Calculated properties

| Crystal | Symmetry | Case | Theory | Remark | Result |
|---|---|---|---|---|---|
| B2 TiZn | Pm-3m | - | DFT-PBEsol | - | cell volume per atom 14.9 Å³/atom |
| orthorhombic TaNbO5 | Cmmm, No. 65 | - | DFT-PBE | doubtful: it includes the strain energy of another functional's geometry | heat of formation -2.58 eV/atom |
| tetragonal Sr2ZrRuO6 | P4/mmm, No. 123 | - | r2SCAN+rVV10 | not the ground state | spin polarisation in the vicinity of the Fermi level -89.36 % |
| tetragonal Pb3Zr2S7 | I4/mmm, No. 139 | - | DFT-PBEsol | - | ρ_calc 5.814 g/cm^3; average nearest-neighbor distance 2.600 angstrom; a-axis lattice constant 4.944 angstrom; cell length c 24.04 angstrom; mean first-shell distance at the S site 2.483 angstrom |
| monoclinic TaMoO4 | P21/c, No. 14 | - | DFT (LDA) | - | net spin moment 0.40 μ_B/atom |
| trigonal Zr2Nb4C3N3 | P3m1, No. 156 | -2.4% (10-10) biaxial strain | DFT-PBE | - | cell volume per atom 11.0 Å³/atom |
| trigonal SrCeO3 | P3m1, No. 156 | - | DFT-PBE | - | elastic tensor component C13 62.06 GPa; elastic tensor component C33 119.2 GPa; elastic tensor component C44 49.57 GPa; Poisson's ratio (Voigt–Reuss–Hill average) 0.382; longitudinal wave velocity of the polycrystalline aggregate 4.803 km s⁻¹; transverse sound velocity vt of the polycrystalline aggregate 2.098 km s⁻¹ |
| tetragonal SrCaRu2O6 | P4/mmm, No. 123 | at a pressure of 8 GPa | PET-OMat-S (machine-learned potential) | - | cell volume per atom 11.7 Å³/atom |
| tetragonal PbSnO2 | P4mm, No. 99 | - | optB88-vdW | - | cell volume per atom 20.8 Å³/atom |
| hexagonal Na8MnO6 | P63cm, No. 185 | - | DFT-r2SCAN | - | maximum spin magnetic moment on a single atom 2.690 Bohr magnetons |
| trigonal SnReS3Se | P3m1, No. 156 | +0.75% (0001) biaxial strain | PBE+D3(BJ) | - | cell volume per atom 20.5 Å³/atom |
| ZnO | - | freestanding sheet, biaxial strain ε∥ = +0.75% | DFT-r2SCAN | - | E(ε) − E(0) 2.742 meV per atom; average in-plane stress (tensile positive) 1.410 N/m |
| Sr3Mg3N4 | P2/m | on the lattice of Ca3Mg3N4 | DFT-PBEsol | doubtful | mean density of states in a window of roughly ±0.2 eV centred on EF 0.021 states/eV per atom |
| Sc5FeN6 | P-3m1 | - | AM05 | doubtful: it includes the strain energy of another functional's geometry | heat of formation -1.85 eV/atom |
| cubic VNiSi | F-43m, No. 216 | - | DFT-PBEsol | - | ρ_calc 5.708 g/cm^3; average nearest-neighbor distance 2.352 angstrom; a-axis lattice constant 5.432 angstrom; ⟨d⟩ from the Ni site to its 8 NNs 2.352 angstrom |
| orthorhombic PbHg4S5 | Imm2, No. 44 | +1% (100) biaxial strain | DFT-PBE | - | electron effective mass 0.55 m₀ |
| Sr2PbSnO6 | P4/mmm | at 5 GPa | DFT-HSE06 | - | calculated E_gap 1.58 eV |
| Mn2ZnTe3 | P-3m1 | -0.5% uniaxial strain along [0001] | DFT-PBEsol | - | net spin moment 1.35 μ_B/atom |
| ZrTi3Se8 | P-4m2 | +2% biaxial strain in the (100) plane | GFN1-xTB (tight binding) | - | mean density of states in a window of roughly ±0.4 eV centred on EF 1.001 states/eV per atom; E(ε) − E(0) 4.602 meV per atom; mean in-plane normal stress in the tension-positive convention 1.645 GPa |
| L12 ScAl3 | Pm-3m | +1.5% biaxial strain in the (001) plane | DFT-PBE | without LO-TO splitting | top zone-centre optical mode 323 cm-1 |
| orthorhombic MoFeCo | Cmcm, No. 63 | - | DFT-PBE | - | net spin moment 0.56 μ_B/atom |
| tetragonal ScGaP2O8 | P-4, No. 81 | -1% (001) biaxial strain | DFT-PBE | - | electron effective mass 0.70 m₀ |
| orthorhombic MoMn | Cmmm, No. 65 | ε_[100] = +0.5%, uniaxial | DFT-PBEsol | - | largest Mn–ligand distance in the first coordination shell 3.085 angstrom; average strain perpendicular to the loading direction -0.186 % |
| rhombohedral La2LuAlO6 | R-3, No. 148 | - | SevenNet-l3i5 (machine-learned potential) | - | elastic tensor component C44 51.82 GPa; Poisson's ratio (Voigt–Reuss–Hill average) 0.330; longitudinal wave velocity of the polycrystalline aggregate 5.701 km s⁻¹; transverse sound velocity vt of the polycrystalline aggregate 2.875 km s⁻¹; Debye temperature from elastic constants 409.1 K |
| Ga3As2N | - | sheet, on the lattice of Ga3P2N | DFT-PBE | - | hole conductivity effective mass (directional harmonic mean) 0.580 m₀ |
| monoclinic PdNi3Ge2Si2 | Pm, No. 6 | - | DFT-PBE | - | heat of formation -0.39 eV/atom |
| rhombohedral CdTi2SnO6 | R3, No. 146 | - | HSEsol | - | calculated minimum direct band gap 2.839 eV |
| MnI2 | - | sheet | MS2 | - | VBM depth below vacuum 5.62 eV |
| trigonal Sc2InN3 | P-3m1, No. 164 | - | LAK | - | calculated minimum direct band gap 2.729 eV |
| RbOH | Cmcm | +1.5% shear strain between [010] and [001] | PET-MAD-S 1.6+D3(BJ) (machine-learned potential) | - | E(ε) − E(0) 0.039 meV per atom; τ 0.058 GPa |
| monoclinic Mg2SnGeO6 | Cm, No. 8 | +1.6% (100) biaxial strain, out-of-plane dimension fixed | rigid-ion Morse (force field) | - | E(ε) − E(0) 5.213 meV per atom; mean in-plane normal stress in the tension-positive convention 4.198 GPa |
| tetragonal MgGeO3 | P4mm, No. 99 | - | revPBE+D3(BJ) | doubtful | hole conductivity effective mass (directional harmonic mean) 1.182 m₀ |